Calculated properties

HSE06-D3(BJ)//r²SCAN+rVV10 with a CCSD(T) cluster correction predicts that the reaction O-AlEt2* + N2H4 → O-AlEt(NHNH2)* + C2H6 (co-reactant's ligand exchange; following O-H* + AlEt3 → O-AlEt2* + C2H6; the grafted Al is bonded to one O and one OH of the surface) on α-cristobalite SiO₂(101) surface with 4.9 single silanol groups/nm² (A_cell = 1.63 nm²) (remark: not checked against measurements) has a net energy change from isolated reactants to isolated products of -0.58 eV, an energy change on going from infinitely separated reactants to surface-bound products, before any desorb of -0.82 eV and a desorption energy of the gas-phase product of 0.24 eV. RPBE//rev-vdW-DF2 gives the reaction SiI2* → SiI* + I* on Mo/Si-terminated tetragonal MoSi2(110) (remark: not checked against measurements) a reaction energy with each species adsorbed separately of -0.38 eV. r²SCAN+rVV10 gives the etch step *Al + *OH + HF(g) + HF(g) → *Al-F + HF(g) + H2O(g) (HF turning OH into H2O, with a second HF as the proton's relay) on hydroxyl-terminated α-Al₂O₃(0001) with 15.3 bridging OH groups per nm² (1.37 nm² slab cell) (remark: not checked against measurements) a minimum ΔE_rxn over the sites sampled (separated reactants → separated products) of -0.74 eV. optB88-vdW//rev-vdW-DF2 gives the reaction CH3CCHCCH3* → CH3CCHCCH2* + H* on Al/Cu-terminated θ-CuAl2(101) (remark: not checked against measurements; the surface itself rearranges) a reaction energy with each species adsorbed separately of 0.13 eV. optB88-vdW//rev-vdW-DF2 predicts that the reaction SiH3Cl* → SiH2Cl* + H* on Si-terminated IrSi(011) (axes b < a < c) precovered with 4.4 PF3 per nm² (slab cell with a surface area of 1.57 nm²) (remark: not checked against measurements) has a reaction energy with each species adsorbed separately of -0.47 eV. ωB97M-V//r²SCAN+rVV10 predicts that the ligand transfer Cl* + Ga(CH3)3 → CH3* + GaCl(CH3)2, which hands CH3 to a top Cu atom (originally bonded to 3 Cl) on (110) surface of CuCl (1.60 nm² slab cell) (remark: not checked against measurements; other bonds change too; the product has a lower form; the whole slab distorted, so it may not be the real surface) has an energy of reaction between the separated reactants and the separated products of 1.32 eV and a product desorption energy of 1.36 eV. r²SCAN+rVV10//rev-vdW-DF2 predicts that the H-transfer step from adsorbed CH₃CH₂CH₃ to the W(110) surface, CH₃CH₂CH₃* → CH₃CHCH₃* + H* (remark: not checked against measurements) has a reaction energy with each species adsorbed separately of -0.65 eV. optB88-vdW//rev-vdW-DF2 predicts that the reaction Me-amd* + NH3* → HMe-amd* + NH2* on Co(0001) (HMe-amd: N,N'-dimethylacetamidine, Me-amd: N,N'-dimethylacetamidinate) (remark: not checked against measurements) has a reaction energy with each species adsorbed separately of 0.39 eV. RPBE//rev-vdW-DF2 gives Si loss from SiCH₃* to give CH₃* and Si* on Si/Ti-terminated Ti₅Si₃(0001) (remark: not checked against measurements; the program warned about an electronic state) a reaction energy with each species adsorbed separately of -0.33 eV. r²SCAN+rVV10//rev-vdW-DF2 gives the reaction CHCHCHCHC* → CHCHC* + C2H2* on Si-terminated ZrSi2(021) (axes c < a < b) (remark: not checked against measurements) a reaction energy with each species adsorbed separately of -0.60 eV. r²SCAN+rVV10 gives the reaction As-As + H2 → As-H + H-As of one molecule with one As-As bond in amorphous As2Se3 (at one 2.54 Å bond picked as typical, with the attacked As bonded to 2 Se and 1 As, and the leaving As to 2 Se and 1 As at angles of 86° and 96° to the bond) (remark: this method missed its lab check on reaction energies; a learned potential made the glass) a ΔEr with respect to the isolated gas molecule and the empty glass host (exothermic if < 0) of 0.39 eV. r²SCAN+rVV10 predicts that the reaction Si-O + H2S → Si-SH + H-O of one molecule with one Si-O bond in organosilicate glass (SiCOH) with one methyl group to each Si (modelled as Si22C22O33H66) (at one 1.64 Å bond picked for a low transition state, with the attacked Si bonded to 3 O and 1 C, and the leaving O to 2 Si at an angle of 127° to the bond) (remark: this method missed its lab check on reaction energies; the glass is a bond-switching model) has a ΔEr with respect to the isolated gas molecule and the empty glass host (exothermic if < 0) of 0.51 eV. RPBE//rev-vdW-DF2 predicts that the decomposition of surface-bound CH₃CH₂I to surface-bound CH₂CH₂I and H on Ir(111) with 4.8 coadsorbed I atoms per nm² (slab cell with a surface area of 1.03 nm²) (remark: not checked against measurements) has a reaction energy with each species adsorbed separately of 0.52 eV. optB88-vdW//rev-vdW-DF2 gives the reaction Ti(CH3)2(NH3)Cp2* → Ti(CH3)2Cp2* + NH3* on N/Ti-terminated TiN(100) (remark: this method puts whole depositions too far uphill) a reaction energy with each species adsorbed separately of -0.76 eV. rev-vdW-DF2 predicts that the reaction MoBr* → Mo* + Br* on Mo(111) (remark: this method puts whole depositions too far uphill) has a reaction energy with each species adsorbed separately of 0.03 eV. optB88-vdW//rev-vdW-DF2 gives AlClI₂* → AlClI* + I* on Al/Cu-terminated η2-CuAl(001) (axes b < c < a) (remark: this method puts whole depositions too far uphill) a reaction energy with each species adsorbed separately of -0.01 eV. HSE06-D3(BJ)//r²SCAN+rVV10 gives the reaction O-H* + O-SiH3* → (O)2SiH2* + H2 (later ligand exchange; following O-H* + SiH3(NiPr2) → O-SiH3* + HNiPr2; the grafted Si is bonded to one O of the surface) on hydroxylated m-HfO₂(001) (7.6 bridging OH nm⁻²) (A_cell = 1.06 nm²) (remark: not checked against measurements) a reaction energy to the separated products, at the best site found of -0.68 eV. optB88-vdW//rev-vdW-DF2 gives surface decomposition of SiH₂F₂* to SiHF₂* + H* on the Si termination of Mo₅Si₃(110) (remark: not checked against measurements) a reaction energy with each species adsorbed separately of -0.72 eV. r²SCAN+rVV10 predicts that the reaction CH3* + H* → CH4(g) (recombinative desorption) at two bonded surface atoms (In-CH3 and As-H) on otherwise clean GaAs(110) surface (in-plane supercell area 1.35 nm²) (remark: not checked against measurements) has a reaction energy including product desorption of -0.40 eV, a reaction energy to the adsorbed products, before desorption of -0.60 eV and a desorption energy of the gaseous product of 0.21 eV. optB88-vdW//rev-vdW-DF2 predicts that the reaction Rh(Me-amd)(CO)2* → Rh(CH3NC(CH3)NCH2)(CO)2* + H* on Rh(111) precovered with 23.5 B per nm² (1.57 nm² cell, Me-amd: N,N'-dimethylacetamidinate) (remark: this method puts whole depositions too far uphill; the surface itself rearranges; an adsorbed state may be short-lived; the layer rearranges into a lower form than its reference; the layer has a lower arrangement that the search missed; the search may have missed a lower arrangement of the layer) has a reaction energy with each species adsorbed separately of -1.20 eV. rev-vdW-DF2 on r²SCAN+rVV10 geometries gives the reaction Ti-O + HCl → Ti-Cl + H-O of one molecule with one Ti-O bond in TiO₂ glass (attack on Ti bonded to 6 O, cleaving one typical 2.02 Å bond to O that links 3 Ti, at 101° and 138° to that bond) (remark: the same calculation in r2SCAN+rVV10 missed its lab check on reaction energies; a learned potential made the glass; other bonds change too; the search is unsure in glasses with a metal; the molecule splits at another bond first; the attacked bond doesn't fully break) a ΔEr with respect to the isolated gas molecule and the empty glass host (exothermic if < 0) of 1.21 eV. rev-vdW-DF2//r²SCAN+rVV10 gives the etch step (*Ge)GeCl3 + Cl2(g) → *GeCl + GeCl4(g) (Cl2 breaking the last Ge-Ge back bond; once the site has reacted with 2 Cl2) on Cl-terminated Si₀.₅Ge₀.₅(100)-(2×1) with one Cl per dimer atom (Ge center with initial d(Ge–Cl) = 2.17, 2.17, 2.19 Å and d(Ge–Ge) = 2.57 Å, breaking the 2.57 Å bond, cell area 1.22 nm²) (remark: not checked against measurements; includes the strain of a crowded layer; may include the relief of strain in an etched pit; one random arrangement of the alloy) a net energy change from isolated reactants to isolated products of -2.75 eV. rev-vdW-DF2 on r²SCAN+rVV10 geometries gives the reaction La-O + HCl → La-Cl + H-O of one molecule with one La-O bond in amorphous La2O3 (at one 2.82 Å bond picked as typical, with the attacked La bonded to 6 O, and the leaving O to 5 La at angles of 81°, 85°, 93° and 175° to the bond) (remark: the same calculation in r2SCAN+rVV10 missed its lab check on reaction energies; a learned potential made the glass; other bonds change too; the search is unsure in glasses with a metal; the molecule falls apart with no barrier; the attacked bond doesn't fully break) a ΔEr with respect to the isolated gas molecule and the empty glass host (exothermic if < 0) of -1.55 eV. RPBE//rev-vdW-DF2 predicts that the surface reaction Co(CH₂CHCH₂)(CO)₃(ads) + H(ads) → Co(CO)₃(ads) + CH₃CHCH₂(ads) on Co/Si-terminated CoSi₂(110) (remark: this method puts whole depositions too far uphill; an adsorbed state has a lower form, perhaps behind a barrier) has a reaction energy with each species adsorbed separately of -2.69 eV. r²SCAN+rVV10 gives the etch step F(g) → F (on the site's own Ge), with the surface's Ge-Ge (the named bond) parted (the first reaction of F• near the Ge-Ge chain bond of (*Ge)(*GeF)GeF2; once the site has reacted with 1 F2) on Ge(110), with one F on each top Ge atom (1.36 nm² cell) (remark: not checked against measurements) a reaction energy referenced to the separated reactants of -3.31 eV. optB88-vdW//rev-vdW-DF2 gives surface decomposition of N(CH₃)₂* to CH₃NCH₂* + H* on the Al termination of NiAl(100) (remark: not checked against measurements) a reaction energy with each species adsorbed separately of -0.57 eV. HSE06-D3(BJ)//r²SCAN+rVV10 predicts that the reaction SiH2Cl* → SiHCl* + H* (decomposition of an adsorbed fragment; the group's H moves to a surface Ge atom that is two bonds from its site, and its Si atom bonds to a surface Ge atom that is two bonds from its site) at the two atoms of one dimer (Ge-SiH2Cl and Sn-Cl) on Ge(001)-(2×1), bare except at the reaction site (in-plane supercell area 2.56 nm²) (remark: not checked against measurements; a state with two lone dangling bonds may have a lower, spin-polarized form; the reference surface relaxed to a lower form) has an energy of the products relative to the reactants of 0.38 eV. r²SCAN+rVV10//rev-vdW-DF2 gives Ru(CH₃)Cl(CO)₃(a) → RuCl(CO)₃(a) + CH₃(a), RuAl(110), Al/Ru termination (remark: this method puts whole depositions too far uphill; the slab's lower magnetic state isn't used) a reaction energy with each species adsorbed separately of -0.16 eV. RPBE//rev-vdW-DF2 predicts that the reaction SiH2Cl2* → SiH2Cl* + Cl* on Ru/Si-terminated CsCl-type RuSi(110) precovered with 3.1 PF3 per nm² (0.97 nm² cell) (remark: not checked against measurements; it may split as it lands) has a reaction energy with each species adsorbed separately of 0.20 eV. ωB97M-V//r²SCAN+rVV10 gives the ligand transfer F* + HCOOH → HCOO* + HF, which hands HCOO to a top Hf atom (originally bonded to 6 F) on (100) surface of HfF₄ (1.52 nm² slab cell) (remark: not checked against measurements; the product has a lower form) an energy of reaction between the separated reactants and the separated products of -0.03 eV and a product desorption energy of 1.12 eV. r²SCAN+rVV10//rev-vdW-DF2 gives the reaction Al(C2H5)Cl* → Al(C2H5)* + Cl* on Al-terminated Ni2Al3(10-11) (remark: this method puts whole depositions too far uphill) a reaction energy with each species adsorbed separately of -0.48 eV. r²SCAN+rVV10//rev-vdW-DF2 gives the dissociation of adsorbed Mo(NH₃)(PF₃)₃ into adsorbed Mo(NH₂)(PF₃)₃ and H on Mo/N-terminated β-Mo₂N(001) (remark: this method puts whole depositions too far uphill) a reaction energy with each species adsorbed separately of -1.28 eV.